First-principles data

According to r2SCAN, intermetallic VZn2In (No. 123) has a mean interband ε2 from 800 to 2500 nm of 26.
According to r2SCAN, Ta2IrSi2 (C2/m) has a mean interband ε2 from 800 to 2500 nm of 36.
At the r2SCAN level, ScRhAl (Pnma) shows a mean interband ε2 from 800 to 2500 nm of 41.
According to r2SCAN, Y2Pd3AlGe4 (yttrium palladium aluminum germanide) (No. 115) has a mean interband ε2 from 800 to 2500 nm of 30.